BN [F-43m], C on N's site next to O on N's site, charge +1, spin 1/2, about C1 symmetry, nucleus: B with 3 N at 1.56 to 1.59 Å and 1 C at 1.57 Å, 1.57 Å from the atom with the most spin by DD-PBE0 on HSE06 geometries => a_iso(¹¹B) -10.7 MHz, axial part b of the boron-11 hyperfine tensor (where A∥ = a + 2b) 2.13 MHz, CQ(¹¹B) -1.16 MHz, Voronoi atomic spin population ρ 0.004 electrons